Simulation summary

Compound & Case & Functional & D(E) averaged from about 0.2 eV below to about 0.2 eV above E$_{F}$ [states/eV per atom] \\
\hline
6R-TaS$_{2}$ & sheet, 2 ML & PBE+D3(BJ) & 0.601 \\